Simulation summary

PbCrF6 in R-3 was studied in GGA-PBEsol, where its C13 equals 8.88 GPa, its C33 equals 34.46 GPa, its C44 equals 20.89 GPa, its largest atomic spin magnetic moment equals 1.716 μB, its Poisson's ratio from the Hill-averaged bulk and shear moduli equals 0.128 and its polycrystalline longitudinal sound velocity equals 2.177 km/s.